r²SCAN on a learned potential's paths gives Co vacancy hopping in dicobalt boride (Co2B) (#140) (path: the easiest) a migration energy of 1.55 eV.
r²SCAN with HSE06 band edges predicts that P on Si's site in Na5Nd4Si4O16F (I-4) (in the growth that favours it most) has an energy of formation for net charge +1 with the electron chemical potential at the VBM of -3.75 eV and an energy of formation for net charge -1 with the electron chemical potential at the VBM of 7.29 eV.